Computed values

Formula	Space group	Method	Remark	ΔE<sub>f</sub> [eV/atom]
Se<sub>2</sub>Te	P-3m1, no. 164	PET-OMat-S (machine-learned potential)	doubtful: it includes the strain energy of another functional's geometry	0.01